Simulation summary

formula	system	functional	remark	energy of adsorption, negative when adsorption is favorable [eV]	energy of adsorption from half an isolated H2 molecule [eV]
atomic H adsorbed on α-cristobalite SiO2(101) with 2.4 OSiMe3 and 2.4 OH per nm²	0.61 adsorbates per nm²	HSE06-D3//r²SCAN+rVV10	not checked against measurements; one of several forms of this termination; at best metastable, as a reacted form is lower in r2SCAN+rVV10	-0.05	2.21